[HSE06] Ga_Mo point defect in suspended monolayer 2H-MoS2 (remark: such sites, shapes and spins missed their lab check): distance from Ga to the nearest S atom, charge state q = +1 = 2.25 Å, Ga Bader charge, charge state +1 = 1.32 e, distance from Ga to the nearest S atom, charge state q = 0 = 2.44 Å, Ga Bader charge, charge state 0 = 1.36 e, distance from Ga to the nearest S atom, charge state q = -1 = 2.41 Å, Ga Bader charge, charge state -1 = 1.38 e
[r²SCAN] amorphous multicomponent oxide with In, Ga and Zn cations in a mole ratio of 2:1:1, O atom (bonded to 3 In and 1 Zn; 3.42 Å from the defect) at an O vacancy holding one H (charge +1; as H on metal; the missing O was bonded to 4 In; nearest metals In at 2.0 Å, In at 2.3 Å, In at 2.5 Å, In at 2.7 Å and In at 3.6 Å) (remark: not checked against measurements; a learned potential made the glass; without the cell's charged background, about 0.2 eV higher per unit of positive charge; with the core hole its sign may differ): initial-state O 1s binding energy relative to the average for oxygen in the defect-free film = 0.15 eV, change in the atom's initial-state O 1s binding energy on introducing the defect = 0.33 eV